First-principles data

## TaW$_2$ (Cmcm)
PBEsol+SOC results
DOS within ~0.2 eV of E$_F$: 0.416 states/eV per atom

## Ta$_2$Si$_3$C$_5$ (P3m1)
HSE06 results
DOS within ~0.2 eV of E$_F$: 0.241 states/eV per atom